## TiGeO4 in I-4m2, (100) surface, 7.4 Å film
DFT (PBEsol) results
ionization energy: 7.4 eV

## Mg2TaN3 in C2/c, No. 15, (110) surface, 14.9 Å film
r2SCAN meta-GGA results
ionization energy: 4.4 eV

## ZrGeSeTe3 in Cmc21, sheet, 1 layer
r2SCAN+D3(BJ) results
ionization energy: 5.1 eV

## BaC2 (barium dicarbide) in C2/c, No. 15, (010) surface, 7.1 Å film
HSE06 hybrid DFT results
remark: doubtful: the cells may differ in a second way, such as a distortion that only some of them made, so their differences needn't come from the stated change
ionization energy: 4.7 eV